Computed values

Ni₂AsBr [P6̄m2, #187], P = 10 GPa by HSE06 => calculated band gap 0.00 eV
NbTaLu₂O₈ [Immm, #71], uniaxially strained by -1.2% along [001] by PBE => calculated band gap 2.28 eV